When sigma-5 (310)[001] symmetric tilt grain boundary in fcc Rh with In impurity (Rh substitutional site, 2.3 Å off the boundary plane, 1 solute/0.91 nm²) is calculated with DFT (r2SCAN) (remark: this method missed its lab check), the segregation energy from a substitutional site in bulk Rh (negative if bound) is -0.16 eV.